La$_{2}$BC in C2/m, No. 12 was studied in PBEsol, where its modulus of rigidity (G) equals 18 GPa and its elastic modulus equals 46 GPa.